{"compound": "Ga₅NPAs₃", "space_group": "P1", "system": "Cm chemical order, 37% hetero-pairs", "method": "PET-OMat-S (machine-learned potential)", "energy relative to the Cm order with 42% unlike pairs [meV/atom]": 6.065}
{"compound": "LaAuPb", "space_group": "P63mc", "system": "+1.5% shear strain between [1-100] and [0001]", "method": "MACE-MPA-0 (machine-learned potential)", "remark": "without LO-TO splitting", "highest zone-center phonon frequency [cm-1]": 121}
{"compound": "HfCrAl6", "space_group": "P4/mmm", "method": "PET-OMat-S (machine-learned potential)", "remark": "without LO-TO splitting", "highest zone-center phonon frequency [cm-1]": 351}
{"compound": "Sr3WO6", "space_group": "C2/m", "method": "PET-MAD-S 1.6 (machine-learned potential)", "volume [Å³/atom]": 14.8}
{"compound": "C₁₀H₈As₃O₆Nb", "space_group": "C2", "method": "rev-vdW-DF2", "remark": "doubtful", "hole mass (harmonic mean over directions) [m_e]": 5.111}
{"compound": "Nb₂CrMn", "space_group": "Fm3̄m", "method": "AM05", "volume [Å³/atom]": 14.0}
{"compound": "PbMgPF", "space_group": "P4/nmm", "method": "r²SCAN+rVV10", "elastic constant C44 [GPa]": 0.08}
{"compound": "ZrV₂Te₄", "space_group": "Cm", "method": "DFT (r2SCAN)", "formation energy [eV/atom]": -0.81}
{"compound": "Sn2TiGe3Se12", "space_group": "P1", "method": "DFT-LDA", "remark": "doubtful: it includes the strain energy of another functional's geometry", "formation energy [eV/atom]": -0.25}
{"compound": "SrHgAs", "space_group": "P-6m2", "system": "on the lattice of SrAuAs", "method": "hybrid DFT (HSE06)", "density of states within about 0.2 eV of the Fermi level [states/eV per atom]": 0.464, "mean Fermi velocity [10⁵ m/s]": 6.294, "elastic constant C11 [GPa]": 74.85, "elastic constant C12 [GPa]": 108.5, "elastic constant C13 [GPa]": 37.57, "elastic constant C33 [GPa]": 75.89}
{"compound": "C₁₂H₃₆Cl₁₂O₆S₆Tc₃", "space_group": "P1̄", "system": "at p = 3 GPa", "method": "r²SCAN+rVV10", "longest distance from Cl to its first shell of neighbours [Å]": 2.765, "change in volume [%]": -14.56}
{"compound": "FePt2Ga", "space_group": "I4/mmm", "system": "-2% uniaxial strain along [001]", "method": "WC", "density of states within about 0.2 eV of the Fermi level [states/eV per atom]": 0.796, "mean Fermi velocity [10⁵ m/s]": 3.022, "spin polarisation near the Fermi level [%]": -71.15, "largest spin moment on one atom [μB]": 2.833, "energy relative to the unstrained cell [meV/atom]": 3.286, "uniaxial stress, positive in tension [GPa]": -3.169}